PbSnO2 in P4mm, +1% uniaxial strain along [110]; rev-vdW-DF2; lattice constant a: 3.940 Å; lattice constant c: 4.909 Å; density: 7.798 g/cm³; mean distance to the nearest neighbour: 2.264 Å; shortest distance from Sn to its first shell of neighbours: 2.230 Å; longest distance from Sn to its first shell of neighbours: 2.230 Å
orthorhombic Ca2TiSnO6 in Amm2; DFT-PBE; lattice constant a: 3.772 Å; lattice constant b: 7.631 Å; lattice constant c: 9.691 Å; density: 4.080 g/cm³; mean distance to the nearest neighbour: 2.005 Å
hexagonal TaMoS4 in P-6m2, (0001) plane strained biaxially by -2%; PBE+D3(BJ); lattice constant a: 3.163 Å; lattice constant c: 12.06 Å; density: 6.440 g/cm³; mean distance to the nearest neighbour: 2.420 Å; shortest distance from Ta to its first shell of neighbours: 2.439 Å; longest distance from Ta to its first shell of neighbours: 2.439 Å
trigonal GaGe2SbTe5 in P3m1; rev-vdW-DF2; lattice constant a: 4.195 Å; lattice constant c: 16.77 Å; density: 6.334 g/cm³; mean distance to the nearest neighbour: 2.928 Å
hexagonal LaNi4Cu in P-6m2, under uniaxial strain of +1% in the [0001] direction; DFT-PBEsol; lattice constant a: 4.937 Å; lattice constant c: 3.968 Å; density: 8.667 g/cm³; mean distance to the nearest neighbour: 2.508 Å; shortest distance from Ni to its first shell of neighbours: 2.438 Å; longest distance from Ni to its first shell of neighbours: 2.484 Å
rhombohedral V4ZrCN4 in R3m, external pressure of 7.5 GPa; DFT-r2SCAN; lattice constant a: 2.959 Å; lattice constant c: 36.15 Å; density: 6.596 g/cm³; mean distance to the nearest neighbour: 2.062 Å; mean distance from the V site to its 6 nearest neighbours: 2.062 Å
rhombohedral Co5Pd in R32; DFT-PBEsol; lattice constant a: 4.366 Å; lattice constant c: 12.15 Å; density: 9.960 g/cm³; mean distance to the nearest neighbour: 2.477 Å; shortest distance from Co to its first shell of neighbours: 2.469 Å; longest distance from Co to its first shell of neighbours: 2.546 Å
NbOsO4 in Cmmm, -1% uniaxial strain along [100]; DFT-r2SCAN; lattice constant a: 6.760 Å; lattice constant b: 6.843 Å; density: 8.542 g/cm³; mean distance to the nearest neighbour: 2.004 Å; shortest distance from O to its first shell of neighbours: 1.999 Å; longest distance from O to its first shell of neighbours: 2.031 Å
monoclinic SnGeO4 in P21/c, (001) plane strained biaxially by +1%; DFT-PBEsol; lattice constant a: 5.529 Å; lattice constant b: 4.683 Å; lattice constant c: 5.465 Å; density: 6.489 g/cm³; mean distance to the nearest neighbour: 1.920 Å; shortest distance from Ge to its first shell of neighbours: 1.879 Å
cubic HgFeAl4S8 in F-43m; DFT-PBEsol; lattice constant a: 10.11 Å; density: 3.994 g/cm³; mean distance to the nearest neighbour: 2.374 Å
rhombohedral Ni3CuAl4 in R-3m, (0001) plane strained biaxially by +2%; DFT-PBEsol; lattice constant a: 4.158 Å; lattice constant c: 19.81 Å; density: 5.837 g/cm³; mean distance to the nearest neighbour: 2.454 Å; shortest distance from Cu to its first shell of neighbours: 2.516 Å; longest distance from Cu to its first shell of neighbours: 2.551 Å
orthorhombic WTiO4 in Cmmm; DFT-PBEsol; lattice constant a: 6.622 Å; lattice constant b: 6.852 Å; lattice constant c: 2.834 Å; density: 7.638 g/cm³; mean distance to the nearest neighbour: 1.968 Å; shortest distance from W to its first shell of neighbours: 1.952 Å
orthorhombic CdZnSeTe in Pmm2; DFT (LDA); lattice constant a: 4.197 Å; lattice constant b: 4.246 Å; lattice constant c: 6.003 Å; density: 5.965 g/cm³; mean distance to the nearest neighbour: 2.526 Å; shortest distance from Se to its first shell of neighbours: 2.460 Å
hexagonal SrSnO3 (strontium stannate) in P63mc; DFT-r2SCAN; lattice constant a: 5.890 Å; lattice constant c: 5.492 Å; density: 5.119 g/cm³; mean distance to the nearest neighbour: 2.151 Å; vs lab value: SrSnO3 (orthorhombic, Pnma): density = 6.56 g/cm³ (powder, X-ray density)
monoclinic HfGeSi4O12 in C2, external pressure of 6 GPa; DFT-PBEsol (remark: doubtful); lattice constant a: 8.396 Å; longest distance from O to its first shell of neighbours: 1.755 Å
rhombohedral AgCu7O4 in R-3m, under uniaxial strain of -3% in the [1-100] direction; DFT-PBE; lattice constant a: 6.021 Å; lattice constant c: 15.78 Å; density: 6.080 g/cm³; mean distance to the nearest neighbour: 1.888 Å; shortest distance from O to its first shell of neighbours: 1.833 Å; longest distance from O to its first shell of neighbours: 1.913 Å
monoclinic Ga5As3Sb2 in Cm, (001) plane strained biaxially by -1.5%; DFT-PBE; lattice constant a: 13.72 Å; lattice constant b: 4.144 Å; lattice constant c: 10.32 Å; density: 5.266 g/cm³; mean distance to the nearest neighbour: 2.522 Å; shortest distance from As to its first shell of neighbours: 2.486 Å
tetragonal Si2GeSn in P-4m2, (001) plane strained biaxially by -1.5%; DFT-PBE; lattice constant a: 4.063 Å; lattice constant c: 5.920 Å; density: 4.205 g/cm³; mean distance to the nearest neighbour: 2.484 Å; shortest distance from Si to its first shell of neighbours: 2.452 Å; longest distance from Si to its first shell of neighbours: 2.578 Å
CoAl in Cm, -2% biaxial strain in the (010) plane; DFT-PBEsol; lattice constant a: 8.691 Å; lattice constant b: 2.758 Å; lattice constant c: 6.075 Å; density: 6.178 g/cm³; mean distance to the nearest neighbour: 2.402 Å; shortest distance from Co to its first shell of neighbours: 2.379 Å; vs lab value: unstrained CoAl (Pm-3m): density = 6.07 g/cm³ (pycnometric)
SnSi5 in P3m1, +2.4% biaxial strain in the (0001) plane; DFT-r2SCAN; lattice constant a: 4.071 Å; lattice constant c: 9.691 Å; density: 3.093 g/cm³; mean distance to the nearest neighbour: 2.401 Å; shortest distance from Si to its first shell of neighbours: 2.345 Å; longest distance from Si to its first shell of neighbours: 2.603 Å
monoclinic Y2CdZrO6 in P21/c, under uniaxial strain of -1.5% in the [100] direction; DFT-PBE; lattice constant a: 8.998 Å; lattice constant b: 5.404 Å; lattice constant c: 5.771 Å; density: 5.652 g/cm³; mean distance to the nearest neighbour: 2.154 Å; shortest distance from Cd to its first shell of neighbours: 2.203 Å
rhombohedral Fe13Rh6Pd7 in R-3; DFT-PBE; lattice constant a: 15.40 Å; lattice constant c: 5.208 Å
tetragonal BaCaSn2O6 in P4/mmm, (001) plane strained biaxially by -1.6%; DFT (LDA); lattice constant a: 3.974 Å; lattice constant c: 8.142 Å; density: 6.595 g/cm³; mean distance to the nearest neighbour: 2.159 Å; shortest distance from O to its first shell of neighbours: 1.988 Å; longest distance from O to its first shell of neighbours: 2.073 Å
tetragonal CsKGe2Cl6 in P4/mmm, external pressure of 1.5 GPa; DFT-PBEsol; lattice constant a: 5.092 Å; lattice constant c: 10.20 Å; density: 3.328 g/cm³; mean distance to the nearest neighbour: 2.748 Å; shortest distance from Ge to its first shell of neighbours: 2.523 Å; longest distance from Ge to its first shell of neighbours: 2.576 Å